First-principles data

formula; space group; functional; result
YNiGe (yttrium nickel germanide); #194; HSE06; volume per atom 18 Å³ per atom
AuAgIn3Sn; Pmm2; HSE06; theoretical VBM–CBM gap 0.0 eV